compound  space group  system  theory  remark  result
surface reaction Mo(NH₂)(PF₃)(ads) → Mo(NH₂)(ads) + PF₃(ads) on Mo/N-terminated β-Mo₂N(001)  -  -  rev-vdW-DF2  this method puts whole depositions too far uphill  reaction energy E_rxn, non-interacting separate adsorbates 0.38 eV
Si0.5Ge0.5(100)-(2×1), with one Cl on each dimer atom  -  etch step (*Ge)(*Si)SiCl2 + Cl(g) → (*Ge)SiCl3 + *Si• (Cl• breaking the Si-Si back bond; once the site has reacted with 1 Cl2), 1.22 nm² cell  HSE06-D3(BJ)//r2SCAN+rVV10  not checked against measurements; includes the strain of a crowded layer; one random arrangement of the alloy; the path was followed in a higher electronic state; without the halogen atom's spin-orbit coupling  ΔE from the separated reactants to the product -2.52 eV
otherwise clean Si0.75Ge0.25(001)-2×1  -  band of the Si-H stretch of SiH bonded to three Si (one mode per cell) at the reacting site before the step Cl* + H* → HCl(g) (at neighbouring atoms of two dimers in one row (Si-Cl and Si-H)), 2.4 nm² cell  r2SCAN+rVV10  not checked against measurements  absolute IR intensity A per cell (E-field perpendicular to the surface) 11 km/mol
Br adsorbed on clean Ir(100), coverage 13.6 nm⁻²  -  1.18 nm² cell  r2SCAN+rVV10  a rebuilt layer, which a real surface needn't reach; from a provisional projection  ⟨ICOHP⟩ of Br–Ir bonds, added Br bound to 2 Ir -2.33 eV; avg. Br-Ir bond order from ICOBI, added Br on 2 Ir 0.39
zinc-blende InP  F-43m  Li on In's site, charge -2, atom: In with 4 P at 2.52 to 2.58 Å, 4.1 Å from the defect  PBEsol ΔSCF on r2SCAN geometries  such values missed their lab check, which had only other elements; one k-point can split like atoms by about 0.3 eV  ΔE_B(In 3d) relative to the perfect crystal -0.53 eV
elementary step RhCl(CO)₂* → Rh(CO)₂* + Cl* on the H-precovered (12.6 per nm²) Si-terminated RhSi(011) surface of MnP type, axes b < a < c  -  1.58 nm² cell  rev-vdW-DF2  this method missed its lab check on clean surfaces' barriers; the layer rearranges into a higher form than its reference, and a lower one may exist; it may split as it lands  transition-state energy relative to the adsorbed reactant 0.36 eV
non-crystalline HfSiO₄  -  reaction Si-O + HBr → Si-Br + H-O of one molecule with one Si-O bond, at one 1.61 Å bond picked for a low transition state, with the attacked Si bonded to 4 O, and the leaving O to 1 Si and 1 Hf at an angle of 109° to the bond  r2SCAN+rVV10  this method missed its lab check on reaction energies; a learned potential made the glass; other bonds change too; the search is unsure in glasses with a metal; the attacked bond doesn't fully break  ΔE_rxn (vs. free molecule + empty glass, negative = favourable) 0.15 eV
HfZrO4  Pc  C on O's site next to W on Hf's site, polar orthorhombic phase, Hf and Zr in alternate (001) planes, charge -1, spin 1/2, on the O site with 1 Hf and 2 Zr at a mean 2.11 Å, about C1 symmetry, nucleus: O with 1 W at 2.02 Å, 1 Zr at 2.15 Å and 1 Hf at 2.16 Å, 2.02 Å from the atom with the most spin  PBEsol on HSE06 geometries  -  isotropic hyperfine parameter a for ¹⁷O 1.45 MHz; A_dip(¹⁷O) (A∥ = A_iso + 2A_dip) -4.79 MHz; e²qQ/h for ¹⁷O 2.23 MHz; spin-up minus spin-down electron count in the atom's Voronoi cell 0.049 electrons
hexagonal carborundum (SiC)  P6₃mc  As_Si at the Si core of the Frank partial bounding an intrinsic stacking fault, 4H polytype, Burgers vector 1/4[0001], line along ⟨11-20⟩, fault plane (0001), lowest core structure found, one defect per 12.3 Å of line  HSE06 on r2SCAN geometries  the same calculation in r2SCAN missed its lab check in Si  dislocation binding energy of the defect with charge +1, positive if attractive 0.96 eV
zinc blende gallium monoarsenide  F-43m  O(As)–S(As) pair, charge +1, spin 1/2, about Cs symmetry, nucleus: S with 4 Ga at 2.44 to 2.50 Å, part of the defect, 2.5 Å from the atom with the most spin  HSE06  this charge is never the stable one; the isotropic part lacks core polarization  ³³S principal hyperfine coupling constant of smallest magnitude 20.6 MHz; intermediate-magnitude principal value of the ³³S hyperfine tensor 21.1 MHz; largest-magnitude principal component of A(³³S) 35.4 MHz
the reaction H2* → 2 H* on Al/Ni-terminated NiAl(110) precovered with 8.5 CH3 per nm²  -  0.94 nm² cell  optB88-vdW//rev-vdW-DF2  the same calculation in rev-vdW-DF2 missed its lab check on clean surfaces' barriers; DFT didn't follow the whole path  transition-state energy relative to the adsorbed reactant 0.93 eV; activation barrier for the back reaction starting from separately adsorbed products 1.20 eV; saddle-point energy with respect to the gaseous reactant 0.86 eV
Hf(NMe2)4 adsorbed on GaN(10-10), with one NH2 on each top Ga and one H on each top N  -  coverage 1.01 per nm², intact  r2SCAN+rVV10  not checked against measurements  E_ads (negative for stable adsorption) -1.21 eV
amorphous indium zinc oxide with an atomic In:Zn ratio of 1:3  -  O atom (of a hydroxyl; neighbours Zn at 1.94 Å (which has 4 O), In at 2.06 Å (6 O); H at 0.999 Å; 1.0 Å from the defect) at interstitial H (charge +1; as a hydroxyl; nearest metals Zn at 2.3 Å, Zn at 2.5 Å, In at 2.6 Å, In at 2.9 Å and Zn at 2.9 Å)  HSE06 on r2SCAN geometries  such values missed their lab check; a learned potential made the glass; includes a lasting rearrangement of the glass  ¹⁷O NMR quadrupolar coupling parameter C_Q -5.13 MHz; asymmetry parameter η of the electric field gradient tensor 0.89
amorphous In-Ga oxide (In:Ga = 1:5)  -  O atom (bonded to 1 In and 2 Ga; 2.67 Å from the defect) at interstitial H (charge -1; as H on metal; nearest metals In at 1.8 Å, In at 2.0 Å, Ga at 2.8 Å, Ga at 2.8 Å and In at 3.2 Å)  r2SCAN  not checked against measurements; a learned potential made the glass; usually not the lowest form at this charge; includes a lasting rearrangement of the glass; without the cell's charged background, about 0.2 eV higher per unit of positive charge; with the core hole its sign may differ  initial-state O 1s core-level binding energy shift relative to the O average in the defect-free film 0.12 eV; change in the atom's initial-state O 1s binding energy on introducing the defect 0.35 eV
water-induced Ge–Si bond scission in aqueous Ge(OH)F₂-SiH₃ (a molecular model of SiGe)  -  3 further explicit waters, in pure water, associative path  PBE0-D3(BJ)/SMD//B3LYP-D4  this method missed its lab check  complexation free energy at 25 °C (reactant complex minus separated reactants) 15.3 kJ/mol; first transition-state free energy with respect to infinitely separated reactants (germanium–oxygen bond formation and hydrogen transfer, 25 °C) 48.6 kJ/mol; free energy of the adduct intermediate relative to the isolated reactants at 25 °C 21.1 kJ/mol; ΔG(TS2, Ge–Si cleavage + H transfer) vs. separated reactants at 25 °C 185.8 kJ/mol; Gibbs free energy of the product complex relative to the separated reactants at 25 °C 16.2 kJ/mol
B on Si's site with added H near the interface of pseudomorphic Si0.75Ge0.25 on Si(001)  -  3.4 Å into the Si0.75Ge0.25 from interface 1  HSE06  one site in one model; a metastable level; the passivant doesn't stay bonded at the defect; its rebonding leaves an atom further out short of a bond; this method missed its lab check  (-1/-2) charge transition level above the VBM of Si₀.₇₅Ge₀.₂₅ 0.42 eV